orthorhombic InLiSeTe [#24] by PBE → volume 30.3 Å³/atom
BaSrHf2O6 [P4/mmm], at 6 GPa by r²SCAN → volume 13.7 Å³/atom
trigonal gallium aluminum nitride (GaAl5N6) [#157], -1% biaxial strain in the (11-20) plane by SevenNet-l3i5 (machine-learned potential) → volume 10.7 Å³/atom
orthorhombic zirconium tantalum titanium silicide (ZrTaTi2Si4) [#69] by PBEsol → volume 15.3 Å³/atom